{"compound": "parallel MoS₂ bilayer whose stacking order changes from AbA BcB to AbA CaC as one layer slides over the other", "system": "at +1% biaxial strain, sites lettered from the bottom, anions in capitals", "method": "DFT-LDA", "remark": "not checked against measurements; the LDA lacks long-range dispersion", "interlayer binding energy [meV/Å²]": 13.00}
{"compound": "a 5-layer stack of WS2 in AbA BcB CaC AcA CaC stacking", "system": "sites lettered from the bottom, anions in capitals", "method": "r²SCAN+rVV10", "remark": "not checked against measurements", "interlayer binding energy (per interface) [meV/Å²]": 22.53, "electrostatic potential step (vacuum above minus below) [mV]": -109.7, "out-of-plane 2D polarization (positive upward) [pC/m]": -0.971}
{"compound": "a 4-layer stack of WSe2 in AbA CaC AbA BcB stacking", "system": "sites lettered from the bottom, anions in capitals", "method": "DFT-LDA", "remark": "not checked against measurements; the LDA lacks long-range dispersion", "interlayer binding energy (per interface) [meV/Å²]": 12.45}
{"compound": "a parallel bilayer of BN sliding from Ab Bc to Ab Ca stacking", "system": "at +4% biaxial strain, sites lettered from the bottom, anions in capitals", "method": "DFT-LDA", "remark": "not checked against measurements; the LDA lacks long-range dispersion", "interlayer binding energy [meV/Å²]": 10.37}